Zn<sub>2</sub>GeSiN<sub>4</sub> (Pc), +1.5% equibiaxial strain in (010) / GGA-PBEsol / strain energy per atom 5.762 meV per atom / mean biaxial stress (tension positive) 5.758 GPa
Ti<sub>2</sub>ZrHfO<sub>8</sub> (C222), uniaxially strained by -1.6% along [001] / MACE-MPA-0 (machine-learned potential) / strain energy per atom 1.606 meV per atom / axial stress under uniaxial loading (tensile positive) -2.419 GPa
ZnCdS<sub>2</sub> (P3m1), uniaxially strained by -1% along [0001] / GGA-PBEsol / strain energy per atom 0.728 meV per atom / axial stress under uniaxial loading (tensile positive) -0.964 GPa
WO3 (Pm-3m), -3% biaxial strain in the (110) plane / PET-OMAD-S (machine-learned potential) / strain energy per atom 35.86 meV per atom / mean biaxial stress (tension positive) -14.55 GPa